Simulation summary

compound & case & functional & mean P–Ga distance (defect P to 3 Ga neighbours) [Å] & total magnetic moment (spin contribution) [μ_B] \\
\hline
wurtzite GaN & P dopant on a N site next to a Ca dopant on a Ga site, q = 0, C3v & r2SCAN meta-GGA & 2.208 & 1 \\